aluminum antimonide, Mn interstitial (Mn(i))
functional: r2SCAN+rVV10
remark: a lower state may be missing; the guest may have taken a host atom's site
number of unpaired electrons in the -1 charge state: 4
Mn site-projected magnetic moment inside the PAW augmentation sphere, defect charge -1: 3.79 Bohr magnetons

Au interstitial in hydrogenated amorphous silicon nitride (a-SiN:H, 20 at.% H), ensemble mean over amorphous models, lowest-energy site in each
functional: r²SCAN
remark: not checked against measurements; the glass is a bond-switching model; the guest binds to a flaw of the glass in some cells
(+1/-1) level relative to the valence band maximum: 2.02 eV

amorphous In-Ga-Zn oxide (In:Ga:Zn = 2:1:1), In atom (bonded to 6 O; to 5 O without the defect; 3.45 Å from the defect) at interstitial H (charge +1; as a hydroxyl; nearest metals Zn at 2.6 Å, In at 2.7 Å, In at 3.0 Å, In at 3.0 Å and In at 3.0 Å)
functional: HSE06 on r2SCAN geometries
remark: such values missed their lab check, which had only other elements; a learned potential made the glass; includes a lasting rearrangement of the glass
¹¹⁵In NQCC (C_Q): 204 MHz

TaC [Fm-3m], Ga migration by the vacancy mechanism, on C's site, paired with a vacancy of C
functional: optB86b-vdW on r2SCAN geometries
remark: not checked against measurements
impurity–vacancy binding energy (positive if attractive): 0.12 eV